beta-Ga$_2$O$_3$, carbon substitutional on oxygen next to an iron substitutional on gallium, most stable configuration of each charge state / DD-r2SCAN (remark: the pair may not be bound; not checked against measurements) / acceptor ionization energy (-/0) 4.03 eV / pressure coefficient of ε(0/-1) − E$_V$ 0 meV/GPa / pressure dependence of the (0/-1) level depth below E$_C$, d(E$_C$ − E$_T$)/dP 45 meV/GPa
RuTi [Pm$\bar{3}$m, cubic], oxygen interstitial defect, most favorable position, O surrounded by 2 Ru and 4 Ti atoms, supplied by H$_2$O decomposition with H$_2$ evolution / PBEsol on rescaled r2SCAN geometries (remark: not checked against measurements) / solution energy without ZPE correction 1.11 eV / ZPE-corrected solution energy (ZPE from r2SCAN) 0.90 eV
F_O in amorphous In-Ga-Zn-O (In:Ga:Zn = 1:3:6), average over sites / HSE06 (relaxed in HSE06) + transition-state theory with r2SCAN prefactors (remark: a learned potential made the glass; not checked against measurements; a lower hop is often missed; one hop doesn't show how mobile it is) / log10(rate/s⁻¹) of the lowest-barrier F hop to a new site, q = +1, T = 100 °C -5.7 / log10(rate/s⁻¹) of the lowest-barrier F hop to a new site, q = +1, T = 250 °C -0.3 / log10(rate/s⁻¹) of the lowest-barrier F hop to a new site, q = +1, T = 400 °C 2.6
CuCl(110), ligand transfer Cl* + Al(CH3)3 → CH3* + AlCl(CH3)2, which hands CH3 to a top Cu atom (originally bonded to 3 Cl), 1.60 nm² cell / HSE06-D3(BJ)//r2SCAN+rVV10 (remark: not checked against measurements; the whole slab distorted, so it may not be the real surface) / energy of the most strongly bound state found relative to the separated reactants -0.85 eV
Si(100)-(2×1):H,NH$_2$ with one of each on every dimer and all NH$_2$ along the same edge of the row, O atom (bonded to 2 Si of the surface; O-surface Si 1.65 to 1.67 Å) of reacted RuO4 (split into ORu (on Si) and 3 × O (on Si)), at a coverage of 0.85/nm² / r2SCAN ΔSCF on r2SCAN+rVV10 geometries (remark: not checked against measurements; other products may be lower) / ΔBE(O 1s) vs. O bonded to Ru in RuO$_4$(g) -3.89 eV / O 1s CLS in the initial-state approximation, relative to O bonded to Ru in isolated RuO$_4$ molecules -2.67 eV / electronic relaxation part of the oxygen 1s XPS shift, referenced to O attached to Ru in RuO$_4$ vapour -1.22 eV
α-cristobalite SiO2(101) with 2.4 OSiMe3 and 2.4 OH per nm², Cl atom (bonded to Nb; Cl-Nb 2.27 Å) of intact adsorbed NbCl5, coverage 0.61 per nm² / r2SCAN ΔSCF on r2SCAN+rVV10 geometries (remark: its lab check passed, but had no case like this; one of several forms of this termination) / Cl 2p3/2 core-level binding energy (CLBE, from the surface's pre-adsorption vacuum level, aligned to one measured peak) 204.59 eV
clean (001)-oriented monoclinic HfO$_2$ surface, surface Hf atom (bonded to 4 O, and to 2 O of the adsorbate; 0.9 Å below the adsorbate-free surface's top heavy atom) beside intact adsorbed RuO4, at a coverage of 0.95/nm² / r2SCAN+rVV10 (remark: the surface is metastable, as it has a lower form; a bond of the surface opens) / distance from Hf to its nearest bonded O neighbour 1.92 angstrom / longest Hf–O bond length 2.17 angstrom / distance from Hf to the nearest O atom of the adsorbate 2.14 angstrom / length of the longest hafnium–oxygen bond to the adsorbed species 2.34 angstrom
gaseous NFBr, name: bromofluoronitrogen / binary-encounter-Bethe (BEB) theory on G0W0 levels//ωB97X-D3(BJ) (remark: this method missed its lab check) / maximum of the total ionization cross section σ$_{ion}$(E) for electron collisions 6.65 Å²
a shorted capacitor of polar (Pca21) Hf0.5Zr0.5O2 (001) between Ti-ended TiN(111) electrodes, 8 cation planes thick, ordered alloy, rock-salt TiN strained to fit the film, abrupt single-domain model, polarization counted from cubic fluorite, with 1/2 O removed and 1/2 N added for each outermost cation at its top interface, polarized toward the top interface / LDA on r2SCAN+rVV10 geometries (remark: the same calculation in HSE06 missed its lab check; the film became distorted at an interface) / n-type Schottky barrier with polarisation pointing away from the interface 0.81 eV / electron Schottky barrier height with polarization pointing toward the interface 0.39 eV / hole Schottky barrier height with polarization pointing away from the interface 3.16 eV / Φ$_p$ (P pointing toward the interface) 3.58 eV
GaN, boron substitutional on gallium next to an iron substitutional on gallium, charge -1, spin 2, about C1 symmetry, nucleus: Ga with 4 N at 1.91 to 2.00 Å, 3.09 Å from the atom with the most spin / DD-PBE0 on HSE06 geometries / C$_Q$(⁶⁹Ga) -16.4 MHz / ∫(ρ↑ − ρ↓) dV over the atom's Voronoi cell 0.005 electrons
substitutional lithium on an tantalum site in a-Ta$_{40}$W$_{35}$Si$_{25}$, average over sites / RPBE on r2SCAN geometries (remark: not checked against measurements; a learned potential made the glass; only 2 sites gave a value; sites were chosen for an easy hop of the host's atom) / vacancy binding energy, E$_b$, with a neighbouring Ta vacancy (positive if attractive) 0.19 eV / hopping barrier to a neighbouring vacant Ta site 0.18 eV / vacancy-mechanism activation energy referenced to Ta self-diffusion, ΔE$_m$ − E$_b$ with E$_b$ positive for attraction -0.84 eV
transition state in the aqueous cleavage of the Ge-Ge bond of Ge(GeH3)(OH)2-GeH3 (a cluster model of germanium) by water, 1 further explicit water, in pure water, direct path with no adduct; at this point: Ge-O forms, Ge-Ge breaks and H transfer / B3LYP-D4/C-PCM / Ge–Ge_LG distance (LG: leaving group) 3.323 angstrom / magnitude of the imaginary vibrational frequency 103 cm^-1 / forming Ge–O bond distance 1.947 angstrom / ∠(forming bond, bond to LG) 73 degrees
indium gallium oxide (amorphous, 2 In per 1 Ga), In atom (bonded to 6 O; 2.75 Å from the defect) at interstitial H (charge +1; as a hydroxyl; nearest metals In at 2.3 Å, In at 2.6 Å, In at 2.7 Å, In at 2.7 Å and Ga at 3.0 Å) / DFT (r2SCAN) (remark: not checked against measurements; a learned potential made the glass; without the cell's charged background, about 0.2 eV higher per unit of positive charge; with the core hole its sign may differ) / initial-state chemical shift of the In 1s binding energy from its mean in the defect-free film 0.39 eV / initial-state ΔBE(In 1s) vs. the same atom without the defect 0.13 eV
substitutional N on an O site near the amorphous HfO$_2$/amorphous InGa$_3$Zn$_2$O$_8$ interface, 1.1 Å from interface 1 in a-HfO$_2$, coordinated by 3 Hf / hybrid DFT (HSE06) (remark: one site in one model) / net spin magnetic moment in charge state +5 0.00 Bohr magnetons / minimum bond length at the N atom (N–O bond), charge state +5 1.201 angstrom / net atomic charge on the N atom from IAO population analysis, charge state +5 0.37 e
H$_3$PO$_4$-induced splitting of TiF$_3$-OTi(OH)$_3$ (TiO$_2$ model cluster) at its Ti–O bond under aqueous conditions, extra explicit waters: 3, etchant: 1 M, path: new group binds to the metal first / LC-ωPBE-D3(BJ)/SMD//B3LYP-D4 (remark: this method missed its lab check; the metal has fewer neighbors than in many solids, so may react far more easily than its film; the metal may hold too few waters; ωB97M-V's barriers on metals are below measured ones; forms with a further bridge, which can be much lower, were left out) / largest free energy barrier at 25 °C measured from the reactants or any preceding minimum 49.0 kJ/mol / log10 k (Eyring, per bond, k in s⁻¹, 25 °C, 1 M etchant) 4.2
SiH3SiH2 adsorbed on Ni/Si-terminated NiSi(111) precovered with 1.3 iPr-amd per nm², 1.54 nm² cell, iPr-amd: N,N'-diisopropylacetamidinate / r2SCAN+rVV10//rev-vdW-DF2 (remark: the same calculation in rev-vdW-DF2 missed its lab check on clean surfaces) / formation energy relative to SiH$_4$(g) and H$_2$(g) -1.26 eV
free-standing (011) slab of polar orthorhombic (Pca21) Hf$_{0.5}$Zr$_{0.5}$O$_2$ with 8 cation layers, polar c axis, alternating Hf and Zr planes, 3 O adsorbed as peroxide on each surface per 37 Å² cell / LDA on r2SCAN+rVV10 geometries (remark: not checked against measurements; includes the effect of the field from its faces' net charge) / slab energy in excess of the bulk crystal and free O$_2$ at 0 K, divided by the total area of both surfaces 1.903 J/m2 / total energy referenced to the bulk monoclinic (P21/c) crystal and isolated O$_2$ molecules at T = 0 K 599.8 meV per cation
Pt segregated at the Σ5 (210)[001] symmetric tilt grain boundary in bcc Mo, lowest-energy site, one solute atom per 0.89 nm² / DFT (r2SCAN) / smallest Pt-Mo spacing around the Pt solute 2.57 angstrom / Bader charge on the Pt solute atom -1.38 e / volume of the Voronoi polyhedron around the Pt solute 15.5 Å3
monoclinic ZrO$_2$ [P2$_1$/c, monoclinic], calcium substitutional on zirconium next to an oxygen vacancy, charge -1, spin 1/2, on the O site with 3 Zr at a mean 2.09 Å, about C1 symmetry, nucleus: Zr with 6 O at 2.05 to 2.27 Å, 3.48 Å from the atom with the most spin / DD-PBE0 on HSE06 geometries (remark: hardly checked against measurements for such a metal; much of the isotropic part may be the PAW potential's error; the isotropic part is numerically unsure by about 3 MHz; the orbital term is left out, and may be large; the isotropic part lacks core polarization) / ⁹¹Zr Fermi contact term A$_{iso}$ -44.3 MHz
In2O3 (Ia-3) with Se on 4.17% of the O sites (1.9×10²¹ cm⁻³), periodic array of neutral dopants, at the undoped r2SCAN lattice, no spin-orbit coupling / LAK on r2SCAN geometries (remark: not checked against measurements) / number of mobile carriers per dopant in the bands of the host 0.00
adsorbate-free Ni(111), surface Ni atom (bonded to 9 Ni, and to N of the adsorbate; 0.1 Å above the adsorbate-free surface's top heavy atom; one of 3 alike) beside the adsorbed product of the step Ti(NMe2)4 → Ti(NMe2)3* + NMe2*, at a coverage of 1.20/nm² / PBEsol ΔSCF on r2SCAN+rVV10 geometries (remark: its lab check passed, but had no case like this; its calibration, in a metal, may not carry over; the product may have lower forms; about the mean of a spin-split line) / Ni 2p3/2 core-level binding energy relative to E$_F$ (calibrated against one experimental peak) 852.16 eV
the transition state of the gas-phase protolysis TaF5 + CH3CH2OH → Ta(CH3CH2O)F4 + HF, singlet path / ωB97X-D3(BJ) / magnitude of the imaginary vibrational frequency 266 cm^-1 / net Hirshfeld charge on the first reactant moiety -0.10 e
Ir(111), with a quarter layer of O in fcc hollows (2×2), band of the bend of CH bonded to two C and Ru (mixed with the C-C stretch of CH bonded to two C and Ru; the 4th highest in wavenumber of 6 such; 6 modes per cell) at the reacting site after the step Ru(EtCp)2 → C14H17Ru* + H* (Ru(EtCp)2 dissociates at a C-H bond of an ethyl's CH3), 1.0 nm² cell / r2SCAN+rVV10 (remark: such values missed their lab check in r2SCAN+rVV10; the product may have lower forms) / ν̃_harm of the band's lowest-wavenumber component 1031 cm^-1 / highest harmonic frequency in the band 1068 cm^-1
cubic Sc$_2$O$_3$ [Ia$\bar{3}$, cubic], nitrogen substitutional on oxygen next to a scandium vacancy, most stable configuration of each charge state / DFT (r2SCAN) (remark: the supercell may bias an open shell's anisotropy; not checked against measurements) / lowest of the three principal elastic dipole components, charge +1, Fermi level pinned to the VBM (positive = lattice dilation) -3.3 eV / middle eigenvalue of the elastic dipole tensor, charge state +1, E$_F$ at the valence band maximum (positive for lattice expansion) 2.3 eV / highest principal component of the elastic dipole tensor, P$_{max}$ (charge state +1, Fermi level at the valence band maximum, positive for expansion of the host) 3.3 eV
attack of HF$_2$⁻(aq) that breaks the Al–O bond of Al(OH)$_2$(H$_2$O)-OSi(OH)$_3$ (a cluster representing aluminum silicate), extra explicit waters: 3, etchant: 1 M, path: new group binds to the metal first / DLPNO-CCSD(T)/CBS//B3LYP-D4 plus ωB97M-V/SMD solvation (remark: this method missed its lab check; includes the metal's uptake of water; the metal may hold too few waters; forms with a further bridge, which can be much lower, were left out) / ΔG(separated reactants → reactant complex) at 25 °C -16.3 kJ/mol
fluorinated wurtzite ZnO(0001), with 5.6 bridging F per nm², C atom (in C3H9Si; bonded to 3 H and Si; one of 3 alike) of reacted SiMe3Cl (split into C3H9FSi (with F from the slab, with no bond to the surface) and Cl (on Zn)), at a coverage of 0.92/nm² / HSE06 ΔSCF on r2SCAN+rVV10 geometries (remark: its lab check passed, but had no case like this; the slab has an unscreened polarization field; the slab's own field lowers the top's lines by roughly 0.2 eV against the substrate's; other products may be lower) / C 1s core-level binding energy (CLBE, from the surface's pre-adsorption vacuum level, aligned to one measured peak) 289.96 eV
non-crystalline In–Ga–Zn oxide with [In]:[Ga]:[Zn] = 4:1:1, In atom (with a share of the trapped electrons; neighbours O at 2.18, 2.22, 2.24 and 2.45 Å; nearest metal Ga at 2.68 Å; 1.72 Å from the defect) at an O vacancy holding one H (charge -1; as H on metal; the missing O was bonded to 1 In and 2 Ga; nearest metals Ga at 1.6 Å, In at 1.7 Å, Ga at 2.1 Å, In at 3.5 Å and In at 3.6 Å) / r2SCAN ΔSCF (remark: not checked against measurements; a learned potential made the glass; it may ionize in a larger cell; metals trap two of the electrons, and in HSE06 such forms are almost never as stable as charge +1; without the cell's charged background, about 0.2 eV higher per unit of positive charge) / In 3d core-level binding energy shift relative to the In average in the defect-free film -0.33 eV
the aqueous cleavage of the Si-O bond of Si(OH)2F-OSi(OH)3 (a cluster model of SiO2) by HF2⁻, no further explicit waters, etchant at 1 mol/L, associative path / r2SCAN-D4/SMD//B3LYP-D4 (remark: this method missed its lab check; with so few waters the separated reactants lie too high, so the etchant seems too reactive) / ΔG(separated reactants → reactant complex) at 25 °C -24.7 kJ/mol / G(TS1) − G(separated reactants) for Si–F formation at 25 °C -1.6 kJ/mol / Gibbs free energy of the intermediate (adduct) relative to the separated reactants at 25 °C -20.0 kJ/mol / Gibbs free energy of TS2 (Si–O bond cleavage with H transfer) relative to the separated reactants at 25 °C 12.6 kJ/mol / Gibbs free energy change from the separated reactants to the product complex at 25 °C -40.6 kJ/mol
polar orthorhombic Hf$_{0.5}$Zr$_{0.5}$O$_2$ (space group Pca2_1) with 6.25% of the cations replaced by Mg and 6.25% by W, zero external stress, one special quasi-random Hf$_{14}$Zr$_{14}$Mg$_2$W$_2$O$_{64}$ cell, domain-wall-free switching with interchange of the spacer and polar layers / HSE06 on r2SCAN+rVV10 geometries (remark: another path to the same state is lower) / theoretical VBM–CBM gap (at the transition state) 4.3 eV
indium zinc oxide (amorphous, 1 In per 5 Zn), O atom (bonded to 4 Zn at 2.01 to 2.11 Å), defect-free quenched configuration #6 / DFT (r2SCAN) (remark: such values missed their lab check; a learned potential made the glass) / ¹⁷O quadrupolar coupling constant C_Q 2.75 MHz / EFG asymmetry parameter η 0.72
InAs (F-43m) with Ca on 1.56% of the In sites (2.8×10²⁰ cm⁻³), periodic array of neutral dopants, at the undoped r2SCAN+rVV10 lattice, site symmetry -43m / DFT (r2SCAN) (remark: not checked against measurements) / interatomic distance from Ca averaged over its first nearest neighbors (1NN) 2.779 angstrom / shift of Ca away from its nominal lattice site 0.00 angstrom / mean bond distance between the atom to be replaced and its first neighbours in the perfect host crystal 2.634 angstrom
an N vacancy near the interface of Si3N4 on the polar faces of GaN, 1.8 Å into the amorphous Si3N4 from interface 2, the N face, (000-1), of GaN against Si3N4, at a site bonded to 3 Si / hybrid DFT (HSE06) (remark: one site in one model; this method missed its lab check) / vertical charge transition level above the GaN VBM (charge +3 → +2) 2.40 eV / reorganisation energy released in charge state +2 after vertical charge transition from +3 1.36 eV / vertical charge transition level above the GaN VBM (charge +2 → +3) 0.04 eV / reorganisation energy released in charge state +3 after vertical charge transition from +2 1.00 eV / mass-weighted distortion ΔQ (+3/+2) 2.1 amu^½ Å